hexagonal GeIr<sub>2</sub>Mg<sub>4</sub>Sn (P-6m2) by r²SCAN -> E<sub>form</sub> -0.46 eV per atom
monoclinic Ba<sub>3</sub>Ge<sub>4</sub>Si<sub>2</sub> (C2/m) by r²SCAN -> average interband ε₂ between 800 and 2500 nm 10